## reaction CH2CHCHCH2* + O* → CH2CHCHCH* + OH* on the Ru(10-15) surface
rev-vdW-DF2 results
TS C···H distance (bond cleavage): 1.40 Å
H-O bond length in the transition state (forming bond): 1.23 Å
magnitude of the imaginary vibrational wavenumber at the saddle point, slab kept rigid: 1483 cm^-1
Q_ads^TS (Bader, net): -1.17 e
zero-point energy correction to the forward activation energy: -0.20 eV